Computed values

diamond cubic Si, rhenium at an interstitial site, charge 0, spin 1/2, about D2 symmetry, nucleus: Si with 4 Si at 2.35 to 2.36 Å, 4.5 Å from the atom with the most spin, mean of 4 alike, the lower in isotropic coupling's size of 2 such / HSE06 (remark: sensitive to the k-mesh; the isotropic part lacks core polarization) / ²⁹Si isotropic hf coupling (A_xx + A_yy + A_zz)/3: -11.9 MHz / A_dip(²⁹Si) (A∥ = A_iso + 2A_dip): -0.48 MHz
amorphous Ga-Zn oxide (Ga:Zn = 1:5), O atom (bonded to 4 Zn at 1.89 to 1.96 Å), defect-free, quenched sample 1 / HSE06 on r2SCAN geometries (remark: such values missed their lab check; a learned potential made the glass) / electric quadrupole coupling constant C_Q of the O-17 nucleus: -1.27 MHz
amorphous InGaZnO_x (In/Ga/Zn molar ratio 3/1/2), In atom (bonded to 6 O at 2.05 to 2.39 Å), defect-free, quenched sample 3 / LAK on r2SCAN geometries (remark: such values missed their lab check, which had only other elements; a learned potential made the glass) / ¹¹⁵In NMR quadrupolar coupling parameter C_Q: -278 MHz
amorphous InGaZnO_x (In/Ga/Zn molar ratio 5/1/6), Ga atom (bonded to 4 O; 3.79 Å from the defect) at interstitial H (charge +1; as a hydroxyl; nearest metals In at 2.6 Å, In at 2.6 Å, In at 2.7 Å, In at 2.8 Å and Zn at 3.5 Å) / r²SCAN (remark: not checked against measurements; a learned potential made the glass; includes a lasting rearrangement of the glass; without the cell's charged background, about 0.2 eV higher per unit of positive charge; with the core hole its sign may differ) / initial-state Ga 1s core-level shift (CLS) from the mean Ga binding energy in the defect-free film: -0.01 eV / initial-state gallium 1s core-electron binding energy minus that of the same atom without the defect: -0.01 eV
reaction of HCl with Ge(SiH3)(OH)2–SiH3 (model compound for SiGe) that cleaves the Ge–Si linkage in aqueous solution, 3 further explicit waters, etchant at 1 mol/L, its parts already together, direct path with no adduct / PBE0-D3(BJ)/SMD//B3LYP-D4 (remark: this method missed its lab check; in ωB97M-V/SMD it lies below a neighboring minimum, so is no barrier from that side) / relative Gibbs energy of TS2 (2 H transfers, 25 °C, separated reactants = 0): 123.2 kJ/mol
low quartz (SiO2), oxygen monovacancy neighboring an oxygen monovacancy, charge -1, spin 1/2, about C2 symmetry, nucleus: O with 2 Si at 1.61 Å, 3.67 Å from the atom with the most spin, mean of 2 alike / DD-PBE0 on HSE06 geometries / isotropic part of the ¹⁷O hyperfine tensor: -6.31 MHz / oxygen-17 anisotropic hyperfine constant b, defined by A∥ = a + 2b: -0.69 MHz / e²qQ/h for ¹⁷O: -5.67 MHz / atomic spin population (Voronoi partitioning): 0.017 electrons
clean anatase TiO2(101) surface, ordered monolayer of the thiol C11H24OS (R-SH → RS* + H*, R = 11-hydroxyundecyl, H* on a surface anion), 5.17 molecules per nm², 2 per cell / optB88-vdW on rev-vdW-DF2 geometries (remark: not checked against measurements; protons moved, so the layer isn't quite the equation's product) / SAM formation energy per molecule vs the unfunctionalized surface and gas-phase precursor (negative if exothermic): -2.20 eV
wurtzite AlN with In on 8.33% of the cation sites, (0001) film at -1% biaxial strain, one quasi-random Al44In4N48 cell / PBEsol (remark: not checked against measurements) / longitudinal acoustic velocity along c (open circuit): 10.21 km s⁻¹
ferroelectric Pca2_1 Hf0.5Zr0.5O2(111) film sandwiched between Ru(0001) electrodes under short-circuit conditions, 6 cation planes thick, ordered alloy, hcp Ru strained to fit the film, abrupt single-domain model, polarization counted from cubic fluorite, with Nb in place of all the outermost cations and 1/2 O added for each outermost cation at its top interface, polarized away from the top interface / PBEsol with a finer k-mesh on r2SCAN+rVV10 geometries (remark: the same calculation in HSE06 missed its lab check) / electron injection barrier at the electrode from which the polarization points away: 1.23 eV / Schottky barrier for electrons Φ_Bn (P toward the contact): 1.75 eV / hole injection barrier at the electrode from which the polarization points away: 2.77 eV / hole barrier height for polarization directed toward the interface: 2.25 eV
Si-N cleavage reaction in silicon nitride wet etching by aqueous HF2⁻ (model cluster SiF3-N(SiH3)2), 3 further explicit waters, etchant at 1 mol/L, associative path / ωB97M-V/C-PCM//B3LYP-D4 (remark: this method missed its lab check) / free energy of the pre-reaction complex with respect to the isolated reactants at 25 °C: 32.4 kJ/mol / ΔG for forming the first intermediate, an adduct, from the separate reactants at 25 °C: -19.5 kJ/mol / free energy of the second transition state (Si–F bond formation and hydrogen transfer) with respect to the isolated reactants at 25 °C: 7.9 kJ/mol / relative Gibbs energy of the adduct INT2 (25 °C, separated reactants as zero): 0.6 kJ/mol / G(TS3, 2 H transfers) − ΣG(isolated reactants) at 25 °C: 7.1 kJ/mol / relative Gibbs energy of intermediate 3 (adduct, 25 °C, separated reactants = 0): -63.0 kJ/mol
GaN(0001) surface with spectator H adatoms away from the reaction site, reaction NH3(g) + CH3* → NH2* + CH4(g) (exchange with a surface group; the molecule's H atom bonds to the surface group's C atom, and the rest of the molecule stays on the surface) at a surface B atom next to Ga, H on three top atoms in four, a neighbouring Ga bears H, 1.05 nm² cell / HSE06-D3(BJ)//r2SCAN+rVV10 (remark: not checked against measurements) / activation barrier from the adsorbed state: 2.05 eV / saddle-point energy relative to the separated reactants: 0.13 eV / reverse activation energy from the adsorbed products: 1.21 eV
gas-phase reaction SnH3(NMe2) → SnH3 + NMe2 / CCSD(T)//PBE0-D3(BJ) (remark: not checked against measurements) / BDE at 298 K: 256.8 kJ/mol
gaseous Ru(PhEt)(C4H6), name: (butadiene)(ethylbenzene)ruthenium / ωB97M-V//ωB97X-D3(BJ) / ΔE_relax (cation, neutral geometry → cation geometry): -0.61 eV
C [No. 227], substitutional sulfur dopant, charge 0, atom: C with 3 C at 1.51 to 1.55 Å and 1 S at 1.74 Å, 1.7 Å from the defect / PBEsol ΔSCF on r2SCAN geometries (remark: such values missed their lab check) / C 1s core-level shift relative to the perfect crystal: 0.34 eV
MoOBr2 adsorbed on the Si-terminated Mo5Si3(110) surface / rev-vdW-DF2 (remark: this method missed its lab check on binding energies) / harmonic Gibbs free energy of adsorption at 10 Pa and 200 °C: -2.77 eV / harmonic Gibbs free energy of adsorption at 10 Pa and 300 °C: -2.45 eV / harmonic Gibbs free energy of adsorption at 10 Pa and 400 °C: -2.13 eV
silicon nitride cluster model Si(OH)3-NHSiH3 in the second intermediate state of its NH3-facilitated Si–N hydrolysis in water, 3 further explicit waters, etchant at 1 mol/L, associative path; at this point: adduct / ωB97M-V/SMD//B3LYP-D4 / bond order (Wiberg) of the Si–N linkage to the departing fragment: 0.73 / intrinsic atomic orbital partial charge on the central silicon atom: 1.81 e / IAO charge q(N) of the leaving atom: -1.19 e
Cu [No. 225], freestanding 5.06 nm thick membrane with (110) surface orientation, made, 40 atomic layers / PBEsol on rescaled r2SCAN geometries (remark: this method missed its lab check on elements' work functions) / workfunction ϕ: 4.48 eV
elementary step CH2C* → CH2* + C* on NiAl(110) with mixed Al/Ni termination / rev-vdW-DF2 (remark: this method missed its lab check) / forward activation barrier from the adsorbed reactant: 1.67 eV
the gas-phase reaction RuH2(CO)4 → RuH(CO)4 + H / a collision-limit estimate on PBE0-D3(BJ) (remark: not checked against measurements) / upper bound on log10(k∞/s⁻¹) at 200 °C: -14.9 / upper bound on log10(k∞/s⁻¹) at 300 °C: -9.3 / upper bound on log10(k∞/s⁻¹) at 400 °C: -5.3
electron-induced heterolytic cleavage AsOI2 → AsI2⁺ + O⁻ in the gas phase / B2GP-PLYP-D3(BJ)//ωB97X-D3(BJ) (remark: not checked against measurements) / E_th (thermochemical, 0 K): 9.95 eV
amorphous In-Zn mixed oxide with a molar In-to-Zn ratio of 5:1, O atom (bonded to 3 In and 1 Zn; 3.59 Å from the defect) at interstitial H (charge +1; as a hydroxyl; nearest metals In at 2.4 Å, In at 2.5 Å, In at 2.6 Å, In at 2.8 Å and In at 3.3 Å) / r²SCAN (remark: such values missed their lab check; a learned potential made the glass) / electric quadrupole coupling constant C_Q of the O-17 nucleus: 1.77 MHz / η (EFG): 0.52
Σ5 (210)[001] symmetric tilt grain boundary in fluorite NiSi2 / PBEsol + Landauer transport (remark: the same calculation in r2SCAN missed its lab check on pure metals' clean boundaries; a lower structure may exist) / RA: 3.41 fΩ m² / mean electron reflectance: 66.0 % / Landauer conductance divided by cross-sectional area: 0.1936 ×10¹⁵ S/m²
otherwise H-covered Ge(110), band of the umbrella of SiH3 bonded to Ge (one mode per cell) at the reacting site after the step SiH4(g) → SiH3* + H* (at two bonded surface atoms (bare Ge and bare Ge)), 1.4 nm² cell / rev-vdW-DF2 (remark: not checked against measurements; the product may have lower forms) / out-of-plane IR intensity per cell: 98 km/mol
ZB InP, hydrogen at an interstitial site, charge +1, no free-carrier scattering, 1e20 defects/cm³ / PBEsol (partly with r2SCAN force constants) + T-matrix and Boltzmann transport (remark: the same calculation in r2SCAN missed its lab check on dopants that give free carriers; the defect's scattering is probably a little low; rough, as an atom is too loosely held to be harmonic) / κ_L (300 K, massless defect, IFC perturbation only): 17.1 W/(m K)
adsorption structure of MoOCl4 on bare, non-hydroxylated α-MoO3(010), coverage 0.77 per nm², intact / RPBE-D3//r2SCAN+rVV10 (remark: not checked against measurements) / electronic adsorption energy ΔE_ads, exothermic negative: -0.56 eV
YF3(010) slab, reaction Y(CH3)2* + F* + Al(CH3)3(g) → Y(CH3)3* + AlF(CH3)2(g) at a top Y atom (originally bonded to 8 F), 1.66 nm² cell / r2SCAN+rVV10 (remark: not checked against measurements) / reaction energy of the ligand's uptake: 1.66 eV
Li-doped wurtzite Zn0.67Mg0.33O with 8.33% cation substitution and compensating O vacancies on 4.17% of O sites, stress-free, one quasi-random Zn28Mg16Li4O46 cell / PBEsol (remark: not checked against measurements) / square of the thickness-mode electromechanical coupling factor k_t: 13.3 %
β-AgLi [No. 221], r2SCAN structure / LAK / Fermi velocity averaged over the Fermi surface: 11.9 ×10⁵ m/s
amorphous In-Ga-Zn oxide (In:Ga:Zn = 3:2:1), O atom (bonded to 2 In and 1 Zn; 3.56 Å from the defect) at an O vacancy (charge +2; the missing O was bonded to 4 In; nearest metals In at 2.4 Å, In at 2.6 Å, In at 2.6 Å, In at 2.7 Å and Ga at 3.8 Å) / LAK on r2SCAN geometries (remark: such values missed their lab check; a learned potential made the glass) / electric quadrupole coupling constant C_Q of the O-17 nucleus: 4.52 MHz
gaseous GaBr2 / ωB97M-V//PBE0-D3(BJ) / ground-state multiplicity: 2
bare Rh(111) surface, adsorbed product of the step SiH3* → SiH2* + H* (earlier: SiH4 dissociates at its bond to H), coverage 1.01 per nm² / r2SCAN on r2SCAN+rVV10 geometries (remark: two H had left the Si atom beforehand, which the equation doesn't show; the product may have lower forms) / Φ (with adsorbate): 5.14 eV
gaseous GaMe(NHMe)⁻, singlet, anion of: methyl(methylamido)gallium / ωB97X-D3(BJ) / center–ligand internuclear distance R(Ga–C): 2.097 angstrom / Ga–N distance: 1.931 angstrom / carbon–gallium–nitrogen angle: 94 deg